First-principles data

zinc-blende GeSi (space group F-43m), substitutional phosphorus impurity at the germanium site, ordered cell, defect charge +1, defect density 1e20 cm⁻³, scattering by free carriers not included
functional: HSE06 (partly with r²SCAN force constants) + T-matrix and Boltzmann transport
remark: the same calculation in r2SCAN missed its lab check on dopants that give free carriers; the real, disordered material conducts heat much less well
average inverse phonon lifetime due to defects at 0.5 THz: 0.0034 ns⁻¹
average inverse phonon lifetime due to defects at 1 THz: 0.056 ns⁻¹
average inverse phonon lifetime due to defects at 1.5 THz: 0.30 ns⁻¹
average inverse phonon lifetime due to defects at 2 THz: 1.1 ns⁻¹
average inverse phonon lifetime due to defects at 3 THz: 15 ns⁻¹
average inverse phonon lifetime due to defects at 4 THz: 54 ns⁻¹

Si (silicon), interstitial fluorine atom adjacent to an interstitial carbon atom, charge 0, spin 1/2, about Cs symmetry, nucleus: Si with 1 C at 1.85 Å and 3 Si at 2.34 to 2.46 Å, 1.85 Å from the atom with the most spin
functional: DD-PBE0 on HSE06 geometries
remark: sensitive to the k-mesh
net spin within the atom's Voronoi cell: 0.014 electrons

Co adatom on Si-terminated fluorite CoSi2(311), most stable termination, unreconstructed
functional: r2SCAN meta-GGA
remark: not checked against measurements; its lowest form is Si vacancy plus Si adatom plus Co adatom; this ideal face wouldn't be stable in equilibrium
300 °C effective formation energy referred to the bulk crystal at stoichiometry: 0.48 eV

bare tetragonal W2N(001), of the β-Mo2N type, H2 adsorbed, 1.46 nm² cell
functional: transition-state theory on rev-vdW-DF2//r²SCAN+rVV10
remark: not checked against measurements; its electronic state is in doubt; the adsorbed molecule has a nearly broken bond; the slab has a lower form
activation energy for molecular desorption from the Arrhenius equation at 250 °C: 0.59 eV
decadic logarithm of the molecular desorption rate constant in s⁻¹ at 150 °C: 8.5
decadic logarithm of the molecular desorption rate constant in s⁻¹ at 250 °C: 9.8
decadic logarithm of the molecular desorption rate constant in s⁻¹ at 350 °C: 10.7
decadic logarithm of the molecular desorption rate constant in s⁻¹ at 450 °C: 11.4

a free-standing (011) film of 4 cation layers cut from polar orthorhombic (Pca21) ZrO2, polar axis c, with 1 × (F⁻ added on the positive face and O replaced by F on the negative face) per 38 Å² cell
functional: r²SCAN+rVV10
remark: not checked against measurements
percentage change from bulk in the separation of cation layers 1 and 2 (labelled from the positively polarised face): -24.1 %
percentage change from bulk in the separation of cation layers 2 and 3 (labelled from the positively polarised face): 15.1 %
percentage change from bulk in the separation of cation layers 3 and 4 (labelled from the positively polarised face): -13.1 %

gaseous Mo(PF3)5, name: pentakis(trifluorophosphine)molybdenum
functional: binary-encounter-Bethe (BEB) theory on Hartree-Fock orbitals with an ωB97M-V threshold
remark: not checked against measurements; Hartree-Fock's electronic state may differ from DFT's
total ionization cross section at an incident electron energy of 10 eV: 0.430 Å²
total ionization cross section at an incident electron energy of 12 eV: 1.32 Å²
total ionization cross section at an incident electron energy of 15 eV: 2.58 Å²
total ionization cross section at an incident electron energy of 20 eV: 5.17 Å²
total ionization cross section at an incident electron energy of 30 eV: 13.3 Å²
total ionization cross section at an incident electron energy of 50 eV: 22.9 Å²

the reaction SiBr* → Br* + Si* on Si-terminated tetragonal MoSi2(112)
functional: harmonic transition-state theory on RPBE//rev-vdW-DF2
remark: the surface itself rearranges
log10 of the forward rate constant in s⁻¹ at 200 °C: 9.5
log10 of the forward rate constant in s⁻¹ at 300 °C: 10.0
log10 of the forward rate constant in s⁻¹ at 400 °C: 10.3

InI3 adsorbed on bare Cu(111), coverage 1.14 per nm², reacted: split into In (on Cu) and 3 × I (on Cu), 3 I-In bonds opened
functional: rev-vdW-DF2
remark: the same calculation in r2SCAN+rVV10 missed its lab check; counts from the monomer, though the vapour can be largely dimers; other products may be lower
adsorption energy of the reacted state relative to the gas-phase molecule (negative if exothermic): -3.67 eV